Calculated properties

niobium oxide diiodide [C2/m]
functional: DFT (PBEsol)
electron effective mass: 0.45 m_e